LaPdSi (I4₁md) (+2.25% uniaxial strain along [110]) was studied in PET-OMat-S (machine-learned potential), where its lowest zone-center optical phonon frequency (negative if imaginary) equals 69.62 cm-1.
LiCaP (P6₃/mmc) was studied in LDA, where its mean atomic volume equals 18 Å³/atom.
Within GGA-PBEsol, SrOF (C2/m) is found to have a ΔE_f of -3.0 eV per atom.
Within N12, Ta3AlC2 (P63/mmc) (+0.5% uniaxial strain along [1-100]) is found to have a density of states within about 0.4 eV of the Fermi energy of 0.204 states/eV per atom.
Within r²SCAN, TaNbWSi₆ (P2) is found to have a mean atomic volume of 14 Å³/atom.
Zn₂GaPN₄ (I4̄) (+3% biaxial strain in the (001) plane) was studied in r²SCAN, where its E(ε) − E(0) equals 14.25 meV per atom and its avg. in-plane stress (+ = tension) equals 6.945 GPa.
V₆Zn₂C (I4/mmm) was studied in GGA-PBEsol, where its compression modulus equals 196 GPa.
NiAl4 (R-3m) was studied in EAM (force field), where its mean atomic volume equals 16 Å³/atom.
Within SevenNet-0 (machine-learned potential), CaMn₂Bi₂ (P3̄m1) (remark: not the ground state; without LO-TO splitting) is found to have a highest-frequency Γ mode without LO–TO splitting of 142 cm-1.
Tl₂Te₅ (I4/m) was studied in PET-OMAD-S (machine-learned potential), where its mean atomic volume equals 34 Å³/atom.
Cs₅CuAs₂ (R3̄m) was studied in HSE06, where its directionally averaged hole effective mass (harmonic mean) equals 0.865 m₀.
MgAg₂SnSe₄ (I4̄2m) (+0.5% biaxial strain in the (100) plane) was studied in HSEsol, where its calculated direct band gap equals 0.967 eV, its E(ε) − E(0) equals 0.162 meV per atom and its avg. in-plane stress (+ = tension) equals 0.197 GPa.
Mg₃Te₂Se (Immm) was studied in r2SCAN+D3(BJ) (remark: doubtful), where its static dielectric constant equals 26.
Al2AsSb (R3m) was studied in r²SCAN (remark: without LO-TO splitting), where its highest-frequency Γ mode without LO–TO splitting equals 361 cm-1.
Within r²SCAN, RbSnSb (R3m) (remark: without LO-TO splitting) is found to have a highest-frequency Γ mode without LO–TO splitting of 175 cm-1.
Within GGA-PBEsol, ZrWCoSi2 (I-4m2) (-3% biaxial strain in the (110) plane) is found to have a mean atomic volume of 15 Å³/atom.
Within GGA-PBEsol, ordered CsLiCdTe₀.₅Se₁.₅ (C2) is found to have a m_e* of 0.18 m₀.
Within r²SCAN, MnPt5 (P2/m) is found to have a mean atomic volume of 15 Å³/atom.
Within PBEsol+DMFT, Nb₂Ag (C2/m) is found to have a long-time d-shell moment in the paramagnet (maximum over sites) of 0.119 μ_B, a maximum equal-time d-shell moment of 1.748 μ_B and a QP mass enhancement of 1.105.
Within r²SCAN, Ti2Fe3S4 (Cm) (remark: doubtful: two programs disagree under PBEsol) is found to have a formation energy referenced to the I4/m phases of Ti₅S₄ and Fe₅S₄ of -26.97 meV per atom.
Within HSE06, ordered Mo₀.₇₅W₀.₂₅Se₃ (R3̄) is found to have a mean atomic volume of 21 Å³/atom.
Nb₂ZnCl₆ (C2/m) was studied in LDA, where its calculated band gap equals 0.0 eV.
B19 TiPd (Pmma) was studied in GGA-PBEsol, where its density of states within about 0.2 eV of the Fermi energy equals 1.164 states/eV per atom and its average Fermi velocity equals 2.949 10⁵ m/s.
Within GGA-PBEsol, MgCu₂O₄ (Pmna) (remark: doubtful: two programs disagree under PBEsol) is found to have a directionally averaged hole effective mass (harmonic mean) of 1.726 m₀.